{"formula": "BiCl2CuS", "sg": "Cmcm, no. 63", "xc": "r2SCAN + SOC", "valence-band spin splitting [meV]": 0.00, "valence-band spin-splitting constant [eV Å]": 0.00, "spin-orbit-induced spin splitting in the conduction band [meV]": 0.00, "conduction band spin splitting parameter αc [eV Å]": 0.00}
{"formula": "K2O6Sc2Sn", "sg": "C2/m, no. 12", "xc": "r2SCAN + SOC", "valence-band spin splitting [meV]": 0.00, "valence-band spin-splitting constant [eV Å]": 0.00, "spin-orbit-induced spin splitting in the conduction band [meV]": 0.00, "conduction band spin splitting parameter αc [eV Å]": 0.00}
{"formula": "BaBeCl4", "sg": "Pnna, no. 52", "xc": "r2SCAN + SOC", "valence-band spin splitting [meV]": 0.00, "valence-band spin-splitting constant [eV Å]": 0.00, "spin-orbit-induced spin splitting in the conduction band [meV]": 0.00, "conduction band spin splitting parameter αc [eV Å]": 0.00}
{"formula": "CdGeO3 (cadmium metagermanate)", "sg": "C2/c, no. 15", "xc": "r2SCAN + SOC", "valence-band spin splitting [meV]": 0.00, "valence-band spin-splitting constant [eV Å]": 0.00, "spin-orbit-induced spin splitting in the conduction band [meV]": 0.00, "conduction band spin splitting parameter αc [eV Å]": 0.00}
{"formula": "C15H11ClLiN3O4", "sg": "P-1", "xc": "r2SCAN + SOC", "valence-band spin splitting [meV]": 0.00, "valence-band spin-splitting constant [eV Å]": 0.00, "spin-orbit-induced spin splitting in the conduction band [meV]": 0.00, "conduction band spin splitting parameter αc [eV Å]": 0.00}
{"formula": "As2CdK2Rb2", "sg": "R-3m, no. 166", "xc": "r2SCAN + SOC", "valence-band spin splitting [meV]": 0.00, "valence-band spin-splitting constant [eV Å]": 0.00, "spin-orbit-induced spin splitting in the conduction band [meV]": 0.00, "conduction band spin splitting parameter αc [eV Å]": 0.00}
{"formula": "SrAgGaF6", "sg": "P-31c", "xc": "r2SCAN + SOC", "valence-band spin splitting [meV]": 0.00, "valence-band spin-splitting constant [eV Å]": 0.00, "spin-orbit-induced spin splitting in the conduction band [meV]": 0.00, "conduction band spin splitting parameter αc [eV Å]": 0.00}
{"formula": "LiBC (lithium borocarbide)", "sg": "P63/mmc, no. 194", "xc": "r2SCAN + SOC", "valence-band spin splitting [meV]": 0.00, "valence-band spin-splitting constant [eV Å]": 0.00, "spin-orbit-induced spin splitting in the conduction band [meV]": 0.00, "conduction band spin splitting parameter αc [eV Å]": 0.00}